Nb3ReSe8, W_Nb center (site 3 of 3) in a sheet, substitution level 1/9 by MACE-MPA-0 (machine-learned potential) → substitution energy 0.36 eV
Sc3RhPt3 [R-3], Au_Rh center (14-fold site), substitution level 1/4 by HSE → substitution energy 0.16 eV
InBiO4 [P2/c], F_O center (next to 2 Bi and 1 In), substitution level 1/16 by GGA-PBEsol → substitution energy -1.70 eV
Ba2Bi2O7 [Imma], Ge_Bi center (site 1 of 2), substitution level 1/8 by r²SCAN → substitution energy -0.06 eV